Task: estimate the r2SCAN result for an unsupported (001) film with a thickness of 1.11 nm, made of NiSi (nickel silicide) (Pnma) (16-atomic-layer slab, Si-terminated on both sides, unrelaxed spacing of 0.59 Å to the subsurface Ni layer, ordered H adlayer of 5.9 atoms/nm² on the top surface).
Answer: optimized spacing between layers 1 and 2, counted from the top surface 0.694 angstrom, optimized spacing between layers 2 and 3, counted from the top surface 0.637 angstrom and optimized spacing between layers 3 and 4, counted from the top surface 0.423 angstrom

Q: What does r2SCAN give for an unsupported (10-11) film with a thickness of 0.78 nm, made of NbSi2 (niobium silicide) (P6222) (20 atomic layers, symmetric Si termination, as-cut d12 = 0.67 Å to the subsurface Si layer) (remark: partly reconstructed from the ideal cut)?
A: The relaxed interlayer spacing d_1,2 (layers numbered from the top, negative as they have exchanged places) is -0.440 angstrom, the optimized spacing between layers 2 and 3, counted from the top surface is 1.057 angstrom and the optimized spacing between layers 3 and 4, counted from the top surface is 0.471 angstrom.

Q: What does r2SCAN give for an unsupported (100) film with a thickness of 0.41 nm, made of Ta2Si (tantalum silicide) (I4/mcm) (atomic layers: 4, termination: Si on both faces)?
A: The optimized spacing between layers 1 and 2, counted from the top surface is 1.152 angstrom, the optimized spacing between layers 2 and 3, counted from the top surface is 0.860 angstrom and the optimized spacing between layers 3 and 4, counted from the top surface is 1.152 angstrom.

Task: estimate the r2SCAN result for an unsupported (001) film with a thickness of 1.07 nm, made of TiSi2 (titanium silicide) (Fddd) (5-atomic-layer slab with an ordered overlayer of 5.1 Cl atoms per nm² adsorbed on its upper surface, axes chosen so that a < b < c).
Answer: optimized spacing between layers 1 and 2, counted from the top surface 2.146 angstrom, optimized spacing between layers 2 and 3, counted from the top surface 2.142 angstrom and optimized spacing between layers 3 and 4, counted from the top surface 2.144 angstrom

Q: What does r2SCAN give for an unsupported (110) film with a thickness of 0.83 nm, made of Pt-Al compound PtAl2 (Fm-3m) (4-layer slab)?
A: The optimized spacing between layers 1 and 2, counted from the top surface is 1.987 angstrom, the optimized spacing between layers 2 and 3, counted from the top surface is 2.069 angstrom and the optimized spacing between layers 3 and 4, counted from the top surface is 1.987 angstrom.